DFT results

Calculations on chalcopyrite BeSiAs<sub>2</sub> (carriers: holes) with PBEsol, with HSE06's band energies yield a ρ<sub>acoustic</sub>/ρ<sub>total</sub> for holes, to the nearest 5% of 25 % and a hole density-of-states effective mass (HSE06 bands) of 0.61 m_e.